Compound	Symmetry	Case	Functional	Remark	Result
V₂PbSrO₈	P-3	-	CAM-B3LYP+SOC	-	calculated lowest direct bandgap 7.068 eV
Cd₂RbBO₃Cl₂	R32	-	optB86b-vdW	-	volume 25.2 Å3/atom
Cu₂AuLa₃	P4/mmm	in the La₃AuZn₂ lattice	r²SCAN+D3(BJ)-ATM	-	calculated E_gap 0.00 eV
Bi₄Pb₂ZnCd	I-4	-	DFT-HSE06	-	D(E) averaged from about 0.2 eV below to about 0.2 eV above E_F 0.111 states/eV per atom
Au₃K₂CsBr₆	C2/m	-	DFT-r2SCAN	without LO-TO splitting	highest phonon wavenumber at q = 0 (without LO–TO splitting) 247 cm-1
orthorhombic Cu2GeSe3	Imm2	+1% biaxial strain in the (001) plane, other dimensions held	DFT-r2SCAN	-	average nearest-neighbor distance 2.401 angstrom; minimum first-shell coordination distance d_min of Ge 2.389 angstrom; longest Ge–neighbour distance in the first coordination sphere 2.520 angstrom
In3AlAs2Sb2	P3m1	-1% uniaxial strain along [0001]	HSEsol	-	calculated lowest direct bandgap 0.176 eV; applied uniaxial stress (σ > 0 for tension) -1.152 GPa
HfTeSe	C2/m	under 6 GPa	r²SCAN+D3(BJ)	without LO-TO splitting	highest phonon wavenumber at q = 0 (without LO–TO splitting) 223 cm-1